First-principles data

According to r2SCAN, the •Si≡Si3 defect near the Si2N2O/Si(001) interface (1.0 Å into the Si from interface 2, total charge -1, reaction: Si-H + H in a bond of the channel → bare Si + H2) (remark: one path at one site in one model; the bonds that change differ from those named; the products have a lower arrangement; the same calculation in HSE06 missed its lab check) has an energy of the final state relative to the neutral dangling bond alone, H2 in the gas and an electron at the conduction edge of Si of 0.77 eV.
According to HSE06, a Si dangling bond (backed by two O and one Si) near the interface of SiO2 on Si(001) (model 2) (0.9 Å into the amorphous SiO2 from interface 1, total charge -1, reaction: Si-H + H in a bond of the channel → bare Si + H2) (remark: one path at one site in one model; the bonds that change differ from those named; an end point may not be fully relaxed; the path dips below its end; this method missed its lab check) has an energy of the final state relative to the neutral dangling bond alone, H2 in the gas and an electron at the conduction edge of Si of 0.92 eV.